First-principles data

gas-phase oxidative addition MoHCp(CO)2 + HCl → MoH2CpCl(CO)2
functional: ωB97X-D3(BJ)
charge on the molybdenum centre in the product by Hirshfeld partitioning: 0.36 e